DFT results

Compound, Symmetry, Case, Theory, Remark, Substitution energy [eV]
tetragonal silver aluminum telluride, I-42d, "P_{Te} center, 1 in every 16 substituted", SevenNet-l3i5 (machine-learned potential), -, 0.55
monoclinic FeCo3B4, Pm, "Cu_{Co} center (site 1 of 3), 1 in every 12 substituted", SevenNet-l3i5 (machine-learned potential), -, 1.51
MgC2, P42/mnm, "Cd substituting for Mg, 1 in 16", DFT (LDA), doubtful: it includes the strain energy of another functional's geometry, 2.15
tetragonal RaAl2Te4, I422, "Cs_{Ra} center, 1 in every 4 substituted", DFT-PBEsol, -, 2.35
monoclinic lanthanum oxyorthosilicate, P21/c, "B_{Si} center, 1 in every 4 substituted", DFT (r2SCAN), doubtful: the cell isn't fully relaxed, 3.98
orthorhombic TiTaAl4, Cmcm, "Sc_{Ti} center, 1 in every 6 substituted", DFT (r2SCAN), -, -0.04
monoclinic Sn3PtS5Te3, Cm, "Bi_{Sn} center (site 1 of 3), 1 in every 6 substituted", HSE06+D3(BJ), -, 1.03
trigonal In6PAs2Sb3, P3m1, "N_{P} center, 1 in every 4 substituted", vdW-DF, doubtful: it includes the strain energy of another functional's geometry, 1.87